crystal & space group & case & functional & density of states within about 0.4 eV of the Fermi level [states/eV per atom] \\
\hline
CaTi$_2$O$_4$ & Cmcm & Se at the O position (SeO) (next to 2 Ca and 3 Ti), 1 of 24 replaced & DFT (r2SCAN) & 0.422 \\